Formula, Space group, Case, Method, Remark, Theoretical Eg (LDA) [eV]
K2TaSbO6, Fm-3m, compare: mixture, LDA, -, 2.93
LiPdF2, R-3m, compare: mixture, LDA, -, 0.00
Nd3ZrSb5, P63/mcm, compare: mixture, LDA, 4f levels left out, 0.00